DFT results

* monoclinic GaAlS<sub>3</sub> (10-1) surface [Cc]: r²SCAN+rVV10 specific surface energy 0.70 J/m²
* phenacite-type Li<sub>2</sub>MoO<sub>4</sub> (11-20) surface: DFT-r2SCAN specific surface energy 0.46 J/m²
* rhombohedral RbDyS<sub>2</sub> (10-17) surface [R-3m]: r²SCAN+rVV10 specific surface energy 0.59 J/m²
* rhombohedral Y<sub>3</sub>Ag<sub>2</sub>Al<sub>7</sub> (10-11) surface [R-3m]: DFT-r2SCAN specific surface energy 1.34 J/m²
* monoclinic NbMoO<sub>4</sub> (011) surface [P2<sub>1</sub>]: DFT-r2SCAN (remark: may be polar) specific surface energy 1.27 J/m²
* rhombohedral ScTiN (0001) surface [R-3m]: DFT-r2SCAN specific surface energy 1.44 J/m²
* monoclinic Rb<sub>4</sub>La<sub>4</sub>Ta<sub>6</sub>ReSbO<sub>28</sub> (010) surface [Cm]: DFT-r2SCAN (remark: perhaps lowered by a distortion) specific surface energy 1.17 J/m²
* tetragonal AcNi<sub>2</sub>As<sub>2</sub> (114) surface [I4/mmm], spin-unpolarized: DFT-r2SCAN (remark: perhaps lowered by a distortion) specific surface energy 0.87 J/m²
* cubic LiCdAl<sub>3</sub>As<sub>4</sub> (110) surface [P-43m]: DFT-r2SCAN specific surface energy 0.65 J/m²
* monoclinic La<sub>2</sub>NiHfO<sub>6</sub> (012) surface [P2<sub>1</sub>/c]: r²SCAN+U specific surface energy 1.39 J/m²
* Cs8(N3)7(OH) [Pmm2], (101) surface: DFT-r2SCAN specific surface energy 0.13 J/m²
* monoclinic Mg<sub>3</sub>Rh<sub>2</sub>Cu<sub>2</sub>CdSb<sub>4</sub> (101) surface [Pm]: r²SCAN+rVV10 specific surface energy 0.78 J/m²
* Li4CdTe3 [C2221], (310) surface: r²SCAN+rVV10 specific surface energy 0.40 J/m²
* tetragonal Ag<sub>5</sub>Bi<sub>4</sub>Se<sub>4</sub>S<sub>5</sub> (111) surface [I4/mmm]: r²SCAN+rVV10 specific surface energy 0.52 J/m²
* cubic Ta<sub>3</sub>Co<sub>4</sub>Be<sub>7</sub>B (100) surface [Fm-3m], spin-unpolarized: DFT-r2SCAN specific surface energy 2.92 J/m²
* monoclinic PtRuP<sub>8</sub>F<sub>24</sub> (11-3) surface [C2]: r²SCAN+rVV10 (remark: perhaps lowered by a distortion) specific surface energy 0.10 J/m²